Computed values

formula  space group  functional  result
Fr₂TlCeF₆  No. 225  r²SCAN+U shifted to the HSE06 gap  onset of direct absorption at 10 per μm 6.74 eV; direct absorption at 589 nm 0.00 per μm; efficiency of an ideal solar cell 0.5 μm thick by direct absorption 0.0 %
HfBeSi  No. 194  r²SCAN  mean Bader charge (Hf) 1.52 e; mean Bader charge (Be) 1.25 e; mean Bader charge (Si) -2.78 e
Y₂CuSb₄  No. 115  r²SCAN+rVV10  field gradient Vzz (Y) -0.70 ×10²¹ V/m²; field gradient's asymmetry (Y) 0.65; field gradient Vzz (Cu) 0.82 ×10²¹ V/m²; field gradient's asymmetry (Cu) 0.00; quadrupole coupling size (Cu) 4.38 MHz; highest NQR line (Cu) 2.19 MHz
YSc₂Cu₂Ga₂  No. 166  r²SCAN  unscreened plasma energy of free electrons 2.17 eV; least unscreened plasma energy over polarisations 1.83 eV; lowest plasmon 13.44 eV; plasmonic quality −ε1/ε2 at 633 nm 0.01; sunlight absorbed by an opaque piece 46 %; daylight through a 10 nm film 29 %
CaPdPtAl5  Imm2  r²SCAN  electrons per atom (filled shells, Pd 4d) 9.4; band centre from the Fermi level (filled shells, Pd 4d) -4.24 eV; electrons per atom (filled shells, Pt 5d) 9.1; band centre from the Fermi level (filled shells, Pt 5d) -4.40 eV; electrons per atom (filled shells, Al 3p) 2.3; band centre from the Fermi level (filled shells, Al 3p) -3.51 eV
C₅H₈IN₃  No. 14  r²SCAN+rVV10  electron effective mass 4.70 m_e
ScRhAu2  P4/mmm  r²SCAN  elastic constant (C11) 239 GPa; elastic constant (C12) 122 GPa; elastic constant (C13) 133 GPa; elastic constant (C33) 234 GPa; elastic constant (C44) 94.4 GPa; elastic constant (C66) 36.4 GPa
La₃YAl₈  No. 160  r²SCAN  reflectance (450 nm) 59 %; reflectance (550 nm) 62 %; reflectance (633 nm) 59 %; reflectance (650 nm) 60 %